CHCHCCH adsorbed on the Rh(100) surface; rev-vdW-DF2; d_min(C–Rh), adsorbate C to surface Rh: 1.99 Å; C–H bond length in the adsorbate: 1.10 Å; longest C-C bond length in the adsorbate: 1.46 Å